Computed values

| formula | space group | functional | remark | result |
|---|---|---|---|---|
| Y2Co2Al | Immm | r²SCAN | the magnetic order is undecided | maximum local moment m_max 1.49 μB; μ_0M_s 0.28 T; absolute value of the spin polarization at EF 18 %; energy by which FM order is favored over the best competing order 3 meV per magnetic atom |
| Cs2TaNiS4 | C2/c, No. 15 | r2SCAN+rVV10 | the magnetic order is undecided | maximum local moment m_max 0.84 μB; μ_0M_s 0.05 T; energy by which FM order is favored over the best competing order 0.0 meV per magnetic atom |
| LaMnFeGe2 | I-4m2 | r²SCAN | - | maximum local moment m_max 3.55 μB; μ_0M_s 0.00 T; absolute value of the spin polarization at EF 0.00 %; energy by which FM order is favored over the best competing order -60 meV per magnetic atom |
| Cr8TiMo7F48 | R-3 | r2SCAN+U | - | maximum local moment m_max 2.39 μB; μ_0M_s 0.06 T; energy by which FM order is favored over the best competing order -7 meV per magnetic atom |
| orthorhombic perovskite SrMoO3 | Imma, No. 74 | r²SCAN | - | maximum local moment m_max 0.80 μB; μ_0M_s 0.00 T; absolute value of the spin polarization at EF 0.00 %; energy by which FM order is favored over the best competing order -110 meV per magnetic atom |
| LuMg4Al3Cr4S16 | P2/m, No. 10 | r²SCAN | - | maximum local moment m_max 2.78 μB; μ_0M_s 0.00 T; energy by which FM order is favored over the best competing order -7 meV per magnetic atom |
| GdCrTeO6 | P-31c, No. 163 | r²SCAN | - | maximum local moment m_max 6.88 μB; μ_0M_s 0.00 T; energy by which FM order is favored over the best competing order -5 meV per magnetic atom |
| TiFe14Ge | Cmmm, No. 65 | r²SCAN | - | maximum local moment m_max 2.82 μB; μ_0M_s 2.08 T; absolute value of the spin polarization at EF 38 % |
| Ca6TaO8 | Fm-3m | r²SCAN | the magnetic order is undecided | maximum local moment m_max 0.07 μB; μ_0M_s 0.01 T; absolute value of the spin polarization at EF 19 % |
| GdIn3 | Pm-3m, No. 221 | r²SCAN | - | maximum local moment m_max 7.22 μB; μ_0M_s 0.00 T; absolute value of the spin polarization at EF 0.00 % |
| Sr2PaO4 | Pbam | r2SCAN+rVV10 | - | maximum local moment m_max 0.63 μB; μ_0M_s 0.00 T; energy by which FM order is favored over the best competing order -2 meV per magnetic atom |
| AgMnP2S6 | C2, No. 5 | r2SCAN+rVV10 | - | maximum local moment m_max 3.85 μB; μ_0M_s 0.00 T; energy by which FM order is favored over the best competing order -3 meV per magnetic atom |